DFT results

Task: estimate the PBEsol+DMFT result for Rh₂Co in P3̄m1.
Answer: max. long-lived d moment (PM state) 1.010 μ_B, largest unscreened (instantaneous) d-shell local moment 1.732 μ_B and QP mass enhancement 2.003

Q: What does PBEsol+DMFT give for the (100) surface plane of MnFe₂Pt₈ in C2/m (d_slab = 13.3 Å)?
A: The max. long-lived d moment (PM state) is 3.975 μ_B and the largest unscreened (instantaneous) d-shell local moment is 4.077 μ_B.

Q: What does PBEsol+DMFT give for a neutral Pt vacancy in Pt2PdF9 in P321 (36-atom cell)?
A: The max. long-lived d moment (PM state) is 1.392 μ_B and the largest unscreened (instantaneous) d-shell local moment is 1.589 μ_B.

Task: estimate the PBEsol+DMFT result for the (101) surface plane of CuSO₄ in P4̄2c (d_slab = 11.8 Å).
Answer: max. long-lived d moment (PM state) 0.960 μ_B and largest unscreened (instantaneous) d-shell local moment 0.986 μ_B